First-principles data

formula & space group & system & method & ΔV/V [%] \\
\hline
beta-beryllium oxide & - & at 2.5 GPa & DFT-r2SCAN & -1.174 \\
hexagonal Zn₅Au & #189 & at 5 GPa & DFT-r2SCAN & -3.965 \\
tetragonal ZnBeGe₂N₄ & #82 & at 1.5 GPa & DFT-r2SCAN & -0.749 \\
AlB2P3 & P3m1 & at 7.5 GPa & DFT-PBEsol & -5.829 \\
tetragonal PbCl₄ (lead tetrachloride) & #121 & at 1.5 GPa & HSE06+D3 & -16.50 \\
trigonal Si₅C & #156 & at 2 GPa & DFT-r2SCAN & -1.828 \\
tetragonal Cu₃Au₂ & #139 & at 12 GPa & DFT-r2SCAN & -6.272 \\
rhombohedral AlBP₂ & #160 & at 4 GPa & DFT-r2SCAN & -3.376 \\
rhombohedral ScLa₄ & #166 & at 1.5 GPa & DFT-r2SCAN & -5.205 \\
tetragonal SnIn₂MgAs₄ & #121 & at 1 GPa & DFT-HSE06 & -1.715 \\
tetragonal Zn₄Cu₆VTa & #139 & at 15 GPa & DFT-r2SCAN & -7.933 \\
trigonal GaInSe₂ & #156 & at 1.5 GPa & HSE06+D3 & -5.611 \\
tetragonal TlNa₂PSe₄ & #121 & at 6 GPa & DFT-r2SCAN & -16.77 \\
Nb2Ni3Co & R-3m & at 10 GPa & DFT-PBEsol & -3.741 \\
rhombohedral HfSe₂ (hafnium diselenide) & #166 & at 2 GPa & r2SCAN+D3(BJ) & -5.297 \\
WMo3SSe7 & P3m1 & at 1.5 GPa & r2SCAN+D3(BJ) & -3.006 \\
AgAlTe2 & I-42d & at 2 GPa & DFT-r2SCAN & -3.760 \\
MoSbBi & I4/mmm & at 2 GPa & rVV10 & -3.750 \\
trigonal Ga₃PSb₂ & #156 & at 1 GPa & DFT-r2SCAN & -1.583 \\
tetragonal Cs₂TeCl₄I₂ & #139 & at 3 GPa & DFT-r2SCAN & -14.42 \\
trigonal AlIn₃As₂Sb₂ & #156 & at 6 GPa & DFT-r2SCAN & -9.058 \\
Y2AgAuTe & P-6m2 & at 3 GPa & DFT-PBEsol & -3.778 \\
tetragonal Bi₂O₂Se (bismuth oxyselenide) & #139 & at 2.5 GPa & DFT-r2SCAN & -2.710 \\
trigonal CsGeSbI₆ & #149 & at 2 GPa & DFT-HSE06 & -15.66 \\